DFT results

Task: estimate the r²SCAN result for Ba3SrMg2P3Cl3 (#8) (remark: doubtful: it includes the strain energy of another functional's geometry).
Answer: energy of mixing from Ba4Mg2P3Cl3 and Sr4Mg2P3Cl3 in the C2/m structure -7.193 meV/atom

Task: estimate the revPBE result for a two-dimensional structure of WSSe (remark: doubtful).
Answer: ionization energy 5.6 eV

Q: What does SevenNet-0 (machine-learned potential) give for Nb2Cr2CN (#99)?
A: The bulk modulus is 258 GPa.

Task: estimate the LAK result for a neutral S-site vacancy (site 2 of 2) in a sheet of Al4TeSeS2 (32-atom cell, chemical potentials of the pure elements) (remark: doubtful: it includes the strain energy of another functional's geometry).
Answer: formation energy 3.4 eV